{"compound": "gaseous GeF2(OH)", "system": "name: difluoro(hydroxo)germanium", "method": "ωB97M-V//ωB97X-D3(BJ)", "ΔE_relax (cation, neutral geometry → cation geometry) [eV]": -1.34, "ΔE for anion relaxation from the neutral equilibrium structure [eV]": -0.90}
{"compound": "gaseous Mg(SiH3)Cl", "system": "name: chloro(silyl)magnesium", "method": "ωB97M-V//ωB97X-D3(BJ)", "ΔE_relax (cation, neutral geometry → cation geometry) [eV]": -0.66, "ΔE for anion relaxation from the neutral equilibrium structure [eV]": -0.60}
{"compound": "gaseous RhCp(PMe3)", "system": "name: (cyclopentadienyl)(trimethylphosphine)rhodium", "method": "ωB97M-V//ωB97X-D3(BJ)", "remark": "a ground state's spin is unsure", "ΔE_relax (cation, neutral geometry → cation geometry) [eV]": -0.35, "ΔE for anion relaxation from the neutral equilibrium structure [eV]": -0.25}
{"compound": "gaseous ZrCpCl2", "system": "name: dichloro(cyclopentadienyl)zirconium", "method": "ωB97M-V//ωB97X-D3(BJ)", "ΔE_relax (cation, neutral geometry → cation geometry) [eV]": -0.08}
{"compound": "gaseous Co(MeCp)(CO)2", "system": "name: dicarbonyl(methylcyclopentadienyl)cobalt", "method": "ωB97M-V//ωB97X-D3(BJ)", "ΔE_relax (cation, neutral geometry → cation geometry) [eV]": -0.51}
{"compound": "gaseous SnFCl", "system": "name: chlorofluorotin", "method": "ωB97M-V//ωB97X-D3(BJ)", "ΔE_relax (cation, neutral geometry → cation geometry) [eV]": -0.21, "ΔE for anion relaxation from the neutral equilibrium structure [eV]": -0.19}
{"compound": "gaseous (CF3)2CHOH", "system": "name: hexafluoroisopropanol", "method": "ωB97M-V//ωB97X-D3(BJ)", "ΔE_relax (cation, neutral geometry → cation geometry) [eV]": -0.79}
{"compound": "gaseous ReOF3", "system": "name: trifluorooxorhenium", "method": "ωB97M-V//ωB97X-D3(BJ)", "ΔE_relax (cation, neutral geometry → cation geometry) [eV]": -0.89, "ΔE for anion relaxation from the neutral equilibrium structure [eV]": -0.98}